DFT results

formula, space group, case, functional, "bulk resistivity × MFP, basal plane [10⁻¹⁶ Ω m²]", ρλ along the c-axis [10⁻¹⁶ Ω m²]
TiTa₂, #139, keeping the TiV₂ lattice, r²SCAN, 3.467, 4.568